VIr2Al8 in #71, silicon-on-aluminum substitution (next to 7 Al, 3 Ir and 1 V), 1 in 32 / PBEsol / substitution energy E_sub: 0.25 eV
Ta6Co7 μ phase, nickel-on-cobalt substitution (6-fold site), 1 in 28 / PET-OMat-S (machine-learned potential) / substitution energy E_sub: 0.00 eV
MgFe6P4 in #187, arsenic-on-phosphorus substitution (6-fold site), 1 in 12 / MS2 (remark: doubtful: it includes the strain energy of another functional's geometry) / substitution energy E_sub: 0.78 eV
Sc5C in #166, boron-on-carbon substitution, 1 in 4 / LDA (remark: doubtful: it includes the strain energy of another functional's geometry) / substitution energy E_sub: 1.70 eV
Zr5In2Sn in #140, germanium-on-indium substitution, 1 in 8 / PBEsol / substitution energy E_sub: -1.63 eV
Ca2Ni4PAs3 in #115, selenium-on-phosphorus substitution, 1 in 4 / LDA (remark: doubtful: it includes the strain energy of another functional's geometry) / substitution energy E_sub: 0.38 eV
Nb6RuIn in Pm-3, Au substituting for Ru, 1 in 4 / PBEsol / substitution energy E_sub: 0.31 eV
InGa5P2As4 in #25, cadmium-on-gallium substitution (site 1 of 5), 1 in 10 / HSE06 (remark: doubtful: it includes the strain energy of another functional's geometry) / substitution energy E_sub: 1.63 eV
C15 TiCo2 in #227, chromium-on-titanium substitution, 1 in 8 / BEEF-vdW (remark: doubtful) / substitution energy E_sub: 1.09 eV
Nb6PtAl in #200, silicon-on-aluminum substitution, 1 in 4 / r²SCAN+SOC / substitution energy E_sub: -0.49 eV
Sr2PdCu4Sb3 in C222, Ga substituting for Sb (4-fold site), 1 in 9 / r²SCAN+SOC (remark: doubtful: it includes the strain energy of another functional's geometry) / substitution energy E_sub: 0.64 eV
SrBi2O6 in #162, selenium-on-oxygen substitution, 1 in 18 / BLYP (remark: doubtful: it includes the strain energy of another functional's geometry) / substitution energy E_sub: 2.24 eV
Cu11Ga3 in #6, silicon-on-gallium substitution (site 1 of 2), 1 in 6 / HSE06 / substitution energy E_sub: 0.26 eV
Ti2Ir6B in #123, palladium-on-iridium substitution (13-fold site), 1 in 24 / HSE06 (remark: doubtful: it includes the strain energy of another functional's geometry) / substitution energy E_sub: 0.50 eV
Ga7Te10 in R32, Li substituting for Te (site 3 of 5), 1 in 20 / BEEF-vdW (remark: doubtful: it includes the strain energy of another functional's geometry) / substitution energy E_sub: 0.04 eV
Ag2HgSnSe4 in Pmn21, V substituting for Sn, 1 in 4 / r²SCAN / substitution energy E_sub: -0.67 eV
MgZr4Zn in P4/mmm, Hf substituting for Zr (next to 4 Mg and 8 Zr), 1 in 16 / OFR2 (remark: doubtful: it includes the strain energy of another functional's geometry) / substitution energy E_sub: 0.09 eV
Nb6CP2 in #12, tantalum-on-niobium substitution (14-fold site), 1 in 18 / rMS-RPBEl (remark: doubtful: it includes the strain energy of another functional's geometry) / substitution energy E_sub: 0.10 eV
CaV3Sb4 in Fmmm, W substituting for V (site 1 of 2), 1 in 12 / HSE06 / substitution energy E_sub: 1.38 eV
Fe3Al2Si3 in #2, zirconium-on-aluminum substitution (13-fold site), 1 in 8 / r²SCAN (remark: doubtful) / substitution energy E_sub: 1.29 eV
BaMgTe2O7 in Ama2, Sr substituting for Ba, 1 in 4 / PET-OMat-S (machine-learned potential) / substitution energy E_sub: 0.18 eV
HfGeSiN4 in #24, antimony-on-silicon substitution, 1 in 4 / r²SCAN / substitution energy E_sub: 6.12 eV
In3Ga2P4As in #119, zinc-on-indium substitution (next to 2 As and 2 P), 1 in 9 / MACE-MPA-0 (machine-learned potential) / substitution energy E_sub: -0.12 eV
Ti3Pt in Pm-3n, Lu substituting for Pt, 1 in 8 / HSE06 (remark: doubtful: it includes the strain energy of another functional's geometry) / substitution energy E_sub: 4.73 eV
Ba4PtO6 in #167, rhodium-on-platinum substitution, 1 in 4 / HSE06 (remark: doubtful: it includes the strain energy of another functional's geometry) / substitution energy E_sub: -0.30 eV
TiCuAl in Amm2, Ag substituting for Cu (site 2 of 3), 1 in 12 / r²SCAN+rVV10 (remark: doubtful: it includes the strain energy of another functional's geometry) / substitution energy E_sub: 0.75 eV
YAl3C3 in #194, indium-on-aluminum substitution (3-fold site), 1 in 18 / HSE06 (remark: doubtful: it includes the strain energy of another functional's geometry) / substitution energy E_sub: 2.66 eV
AgCd2TlS4 in I-42m, Te substituting for S, 1 in 16 / r²SCAN+D3(BJ) / substitution energy E_sub: 0.66 eV
Rh2PdCu9 in #123, gold-on-copper substitution (site 3 of 4), 1 in 36 / PET-OMat-S (machine-learned potential) / substitution energy E_sub: 0.16 eV
CaPd2PAs in #107, bismuth-on-arsenic substitution, 1 in 9 / PBEsol / substitution energy E_sub: 1.12 eV
Sn6SiO8 in #216, iron-on-silicon substitution, 1 in 4 / PBEsol / substitution energy E_sub: 5.15 eV
In2NP in P3m1, Te substituting for P (site 1 of 2), 1 in 8 / MACE-MPA-0 (machine-learned potential) / substitution energy E_sub: 0.33 eV